{"compound": "ordered GaP0.375As0.25Sb0.375", "space_group": "P3m1", "method": "PBE", "heat of formation [eV/atom]": -0.23}
{"compound": "Co7Ge6Zr4", "space_group": "Im-3m", "method": "PBE", "heat of formation [eV/atom]": -0.61}
{"compound": "NaCu4S3", "space_group": "P4/mmm", "method": "PBE", "heat of formation [eV/atom]": -0.40}
{"compound": "AlCoNiTi", "space_group": "P4mm", "method": "PBE", "heat of formation [eV/atom]": -0.52}
{"compound": "zinc-blende SiGe", "space_group": "F-43m", "method": "PBE+SOC", "remark": "doubtful: it includes the strain energy of another functional's geometry", "heat of formation [eV/atom]": 0.05}
{"compound": "Al2C3Hf8N3", "space_group": "P3m1", "method": "PBE", "heat of formation [eV/atom]": -1.18}
{"compound": "ordered SbTe0.5Se0.5", "space_group": "P3m1", "method": "LDA", "remark": "doubtful: it includes the strain energy of another functional's geometry", "heat of formation [eV/atom]": -0.13}
{"compound": "As2Mn2Sr", "space_group": "P-3m1", "system": "spins ferromagnetic", "method": "r2SCAN", "remark": "doubtful: it includes the strain energy of another functional's geometry", "heat of formation [eV/atom]": -0.59}
{"compound": "ordered Ta0.5Nb0.5N", "space_group": "P3m1", "method": "PBEsol", "remark": "doubtful: it includes the strain energy of another functional's geometry", "heat of formation [eV/atom]": -0.88}
{"compound": "HfZrMoN3", "space_group": "P3m1", "method": "r2SCAN+rVV10", "remark": "doubtful: it includes the strain energy of another functional's geometry", "heat of formation [eV/atom]": -1.40}
{"compound": "Ba2TiSnO6", "space_group": "Fm-3m", "method": "WC", "heat of formation [eV/atom]": -2.84}
{"compound": "B2 TaW", "method": "PBE", "heat of formation [eV/atom]": -0.09}
{"compound": "CrCs3CuO4", "space_group": "Amm2", "method": "PBE+U", "heat of formation [eV/atom]": -1.50}
{"compound": "ordered Ta0.5Nb0.5O2", "space_group": "Cmmm", "method": "r2SCAN", "heat of formation [eV/atom]": -2.82}
{"compound": "WMo", "space_group": "R-3m", "method": "PET-MAD-S 1.6 (machine-learned potential)", "heat of formation [eV/atom]": 0.48}
{"compound": "PtS4Ti", "space_group": "C2/m", "method": "r2SCAN+rVV10", "heat of formation [eV/atom]": -0.98}
{"compound": "In4LaNi2", "space_group": "Pnma", "method": "PBE", "heat of formation [eV/atom]": -0.33}
{"compound": "Ga2InAlAs4", "space_group": "P3m1", "method": "LDA", "heat of formation [eV/atom]": -0.30}
{"compound": "TiZn2", "space_group": "Fd-3m", "system": "started as Fd-3m", "method": "PET-OMat-S (machine-learned potential)", "heat of formation [eV/atom]": -0.20}
{"compound": "As2GaSc", "space_group": "P3m1", "method": "PET-OMAD-S+D3(BJ) (machine-learned potential)", "heat of formation [eV/atom]": -0.47}
{"compound": "MgO4Se", "space_group": "Cmcm", "method": "MACE-MPA-0 (machine-learned potential)", "heat of formation [eV/atom]": -1.58, "measured": "MgO4Se (phase not stated): formation enthalpy -968.51 kJ/mol, or -1.673 eV/atom (298 K)"}
{"compound": "BaBiO3", "space_group": "Pm-3m", "method": "PBEsol", "heat of formation [eV/atom]": -1.86}
{"compound": "La2Au4AgPb", "space_group": "R-3m", "method": "optB86b-vdW", "remark": "doubtful: it includes the strain energy of another functional's geometry", "heat of formation [eV/atom]": -0.63}
{"compound": "AgCLiO3", "space_group": "P1", "system": "P1 order with 67% unlike pairs", "method": "MACE-MPA-0 (machine-learned potential)", "remark": "doubtful: it relaxed to a cell whose proportions differ from the given one's by over 8%", "heat of formation [eV/atom]": -1.46}
{"compound": "Al6AuCo", "space_group": "P-6m2", "method": "PET-OMat-S (machine-learned potential)", "heat of formation [eV/atom]": -0.17}
{"compound": "Bi7GeZr4", "space_group": "Pm", "method": "r2SCAN", "heat of formation [eV/atom]": -0.35}
{"compound": "O9Pb3SnTi2", "space_group": "P4/mmm", "method": "PBEsol", "heat of formation [eV/atom]": -2.06}
{"compound": "Si6TiWZr", "space_group": "P2", "method": "PBEsol", "heat of formation [eV/atom]": -0.57}
{"compound": "H2O6TiW", "space_group": "R3", "method": "PBE", "remark": "doubtful: it includes the strain energy of another functional's geometry", "heat of formation [eV/atom]": -1.73}
{"compound": "MoAsI", "space_group": "P-6m2", "method": "PET-OMat-S (machine-learned potential)", "remark": "doubtful: it includes the strain energy of another functional's geometry", "heat of formation [eV/atom]": 0.26}
{"compound": "O4TaW", "space_group": "Cmmm", "method": "PBE", "heat of formation [eV/atom]": -2.19}
{"compound": "4H-SiC", "space_group": "P63mc", "system": "started as P63mc", "method": "LAK", "remark": "doubtful: it includes the strain energy of another functional's geometry", "heat of formation [eV/atom]": -0.30, "measured": "formation enthalpy -66.6 kJ/mol, or -0.345 eV/atom (4H)"}